Computed values

HfTiV2O8 [Cmm2] | GGA-PBE | unit cell dimension a 6.526 Å | b lattice parameter 6.651 Å | c 6.045 Å | crystallographic density Dx 5.775 g/cm3 | mean distance to the closest neighbouring atom 1.897 Å
rock-salt NaBr [Fm-3m] | r²SCAN | directionally averaged hole effective mass (harmonic mean) 1.056 m_0 | GH 13.72 GPa | polycrystalline Young's modulus (Hill) 34.22 GPa | elastic stiffness coefficient c11 48.45 GPa | elastic stiffness coefficient c12 9.67 GPa; vs experimental value: shear modulus 11.4 GPa, Young's modulus 29 GPa, C11 40.37 GPa (single crystal, 298 K), C12 10.01 GPa (cubic, single crystal, 300 K)